gaseous ZnCl2(NH3) (name: amminedichlorozinc) was studied in binary-encounter-Bethe (BEB) theory on Hartree-Fock orbitals with an ωB97M-V threshold (remark: not checked against measurements), where its Maxwellian electron-impact ionization rate coefficient at T<sub>e</sub> = 2 eV equals 2.9e-16 m³/s.
The H–S complex (H<sub>i</sub>–S<sub>O</sub>) in monoclinic hafnium(IV) oxide [P2<sub>1</sub>/c, #14] (lowest-energy structure taken separately for each charge) was studied in hybrid DFT (HSE06) (remark: not checked against measurements), where its (+1/-1) charge transition level above the VBM at -1.5% hydrostatic volume change equals 4.083 eV, its (+1/-1) charge transition level above the VBM at +1.5% hydrostatic volume change equals 4.062 eV, its (+1/-1) charge transition level above the VBM at -2% biaxial strain in the (001) plane equals 4.093 eV, its (+1/-1) charge transition level above the VBM at +2% biaxial strain in the (001) plane equals 4.048 eV, its ε(+1/-1) − E<sub>VBM</sub> under [100] uniaxial stress at -1% strain equals 4.106 eV and its ε(+1/-1) − E<sub>VBM</sub> under [100] uniaxial stress at +1% strain equals 4.014 eV.
Within RPBE on r²SCAN geometries, the recoil ejection of Br from the surface of clean Si(100)-p(2×2) buckled-dimer surface after addition of 5.1 Br atoms per nm² (1.18 nm² slab at 0 K, outermost Br launched along the outward normal, 1 bond to substrate Si) (remark: the same calculation in r2SCAN missed its lab check on differences between elements' cohesive energies) is found to have an unrelaxed removal energy of neutral Br (all atoms fixed) of 3.17 eV.
Within r²SCAN+rVV10 on rescaled rev-vdW-DF2 geometries, inward diffusion of O at the stepped Ir(211) surface (the most weakly bound atom of an adsorbed layer of 15.1 O atoms/nm² (11 per cell), with the others left on the surface, from its most stable site on the surface to that up to 2.15 Å deep) (remark: not checked against measurements) is found to have an energy barrier for the entire pathway, neglecting zero-point vibrational energy of 2.34 eV.
A Zn atom (neighbours O at 1.98, 1.98 and 2.05 Å; H at 1.63 Å; nearest metal In at 3.16 Å; 1.63 Å from the defect) at an O vacancy holding two H (charge +2; as one H on metal and a hydroxyl; the missing O was bonded to 2 In and 1 Zn; nearest metals Zn at 1.9 Å, In at 2.3 Å, In at 2.5 Å, Zn at 2.7 Å and In at 3.4 Å) in amorphous indium zinc oxide with an atomic In:Zn ratio of 5:1 was studied in HSE06 ΔSCF on r²SCAN geometries (remark: not checked against measurements; a learned potential made the glass; without the cell's charged background, about 0.2 eV higher per unit of positive charge), where its E<sub>B</sub>(Zn 2p) − ⟨E<sub>B</sub>(Zn 2p, defect-free film)⟩ equals 0.35 eV.
Within LAK on r²SCAN geometries, a Zn atom (neighbours O at 1.95, 1.95 and 2.03 Å; H at 1.63 Å; nearest metal Zn at 2.70 Å; 1.63 Å from the defect) at an O vacancy holding one H (charge +1; as H on metal; the missing O was bonded to 2 In and 2 Zn; nearest metals Zn at 1.9 Å, Zn at 2.0 Å, In at 2.2 Å, In at 2.4 Å and Ga at 3.3 Å) in amorphous multicomponent oxide with In, Ga and Zn cations in a mole ratio of 5:1:3 (remark: such values missed their lab check; a learned potential made the glass) is found to have a zinc-67 quadrupolar coupling C_Q of -17.7 MHz and a quadrupolar asymmetry parameter η<sub>Q</sub> of 0.62.
Within hybrid DFT (HSE06), the H–As complex (H<sub>i</sub>–As<sub>Te</sub>) in CdTe (cadmium(II) telluride) (lowest-energy structure taken separately for each charge) (remark: not checked against measurements) is found to have a P<sub>min</sub> (q = 0), lowest principal value of the elastic dipole tensor P<sub>ij</sub> (P > 0 for expansion) of 0.2 eV, a second-largest principal component of the elastic dipole tensor for charge state 0 (positive if the defect expands the lattice) of 0.2 eV and a largest principal value of the elastic dipole tensor in charge state 0 (positive for lattice expansion) of 1.1 eV.
Within RPBE//rev-vdW-DF2, Si<sub>2</sub>Cl<sub>6</sub>(ads) → SiCl<sub>2</sub>SiCl<sub>3</sub>(ads) + Cl(ads) on MoSi<sub>2</sub>(112) (tetragonal, Si termination, F precoverage 12.1 nm⁻²) (slab area 1.24 × 10⁻¹⁴ cm² per cell) (remark: the surface itself rearranges; the layer rearranges into a higher form than its reference, and a lower one may exist; may include a further rebuilding of the surface; the clean surface's value is doubtful; it binds differently on the clean surface) is found to have a ΔΔE_TS (covered − clean, each vs. gas phase) of 5.21 eV.
Within r²SCAN ΔSCF on r²SCAN+rVV10 geometries, an N atom (bonded to 2 C and Hf, and to In of the surface; one of 2 alike) of intact adsorbed Hf(NMe2)4 on pristine bixbyite-type In<sub>2</sub>O<sub>3</sub>(111) (θ = 0.56 nm⁻²) (remark: its lab check passed, but had no case like this) is found to have a N 1s core ionization energy (relative to the vacuum level of the surface with no adsorbate, calibrated using one experimental peak) of 403.71 eV.
Within harmonic transition-state theory on RPBE//rev-vdW-DF2, the loss of one H atom from adsorbed CH<sub>3</sub>CH(CH<sub>3</sub>)OH to the Mo(110) surface, leaving CH<sub>3</sub>CH(CH<sub>3</sub>)O* and H*, at an iodine precoverage of 5.3 atoms per nm² (slab area 1.12 × 10⁻¹⁴ cm² per cell) (remark: any barrier to entering the layer is left out; may be too fast, as any rise to the separated fragments isn't counted) is found to have a log10 γ (reaction probability per gas-phase collision with the surface, no blocking by the layer, 300 °C) of -12.6.
the transition state of the gas-phase ligand metathesis of BCl(CH<sub>2</sub>CH<sub>3</sub>)<sub>2</sub> with Zn(C<sub>2</sub>H<sub>5</sub>)<sub>2</sub> yielding B(CH<sub>2</sub>CH<sub>3</sub>)<sub>3</sub> and Zn(C<sub>2</sub>H<sub>5</sub>)Cl (on the S = 0 spin surface) was studied in ωB97X-D3(BJ), where its r(Zn–Cl) for the bond being formed equals 2.52 Å and its forming-bond Zn-Cl Mayer BO equals 0.30.
the gas-phase electron-impact dissociative ionization ReOF<sub>5</sub> + e⁻ → F⁺ + ReOF<sub>4</sub> + 2e⁻ was studied in CCSD(T)//ωB97X-D3(BJ) (remark: not checked against measurements; some of this molecule's thresholds have a large triples correction), where its thermodynamic threshold energy at 0 K equals 20.09 eV.
Within r²SCAN on HSE06 geometries, Au at a substitutional site in cubic diamond (carbon) (charge +1, spin 1, about C3v symmetry, nucleus: C with 4 C at 1.52 to 1.55 Å, 3.89 Å from the atom with the most spin, mean of 3 alike) (remark: in a test radical the isotropic part was over 25% off the all-electron value) is found to have an isotropic ¹³C hyperfine coupling constant of 11.0 MHz and a dipolar part of the ¹³C hyperfine interaction, (A∥ − A<sub>iso</sub>)/2 of 1.52 MHz.
Within LC-ωPBE-D3(BJ)/SMD//B3LYP-D4, the aqueous cleavage of the Si-C bond of Si(OH)3-C6H5 (a cluster model of a low-k film, as made or after a plasma) by OH⁻ (3 further explicit waters, etchant at 1 mol/L, associative path) (remark: this method missed its lab check) is found to have a ΔG of the reactant complex vs. separated reactants (25 °C) of -10.2 kJ/mol, a ΔG‡(TS1) vs. separated reactants (Si–O formation, 25 °C) of 42.7 kJ/mol, a ΔG(INT) vs. separated reactants (adduct, 25 °C) of 21.9 kJ/mol, a G<sub>rel</sub>(TS2) at 25 °C (Si–C bond rupture and H transfer, separated reactants = 0) of 119.3 kJ/mol and a ΔG(separated reactants → product complex) at 25 °C of -106.4 kJ/mol.
the aqueous cleavage of the Si-Si bond of SiF3-SiH2CH3 (a cluster model of carbon-doped silicon) by HF (associative attack at 1 molar etchant, with 3 more water molecules included explicitly) was studied in DLPNO-CCSD(T)/CBS//B3LYP-D4 plus ωB97M-V/SMD solvation (remark: this method missed its lab check; the change with temperature is unreliable), where its log10 k (Eyring, per bond, k in s⁻¹, 80 °C, 1 M etchant) equals -9.3.
Vacancy-assisted Zn migration in Al<sub>3</sub>Ni<sub>2</sub> [P-3m1, #164] (Al-substitutional, in a pair with V_Al, rich limits at Δμ<sub>i</sub> = 0 or zero vacancy formation energy, whichever is reached first, without other compounds) was studied in DFT (r2SCAN) (remark: this method missed its lab check; an upper bound; diffusion in real samples may be far faster), where its activation energy for diffusion including vacancy formation in the nickel-rich limit equals 2.95 eV and its activation energy for diffusion including vacancy formation in the aluminum-rich limit equals 4.01 eV.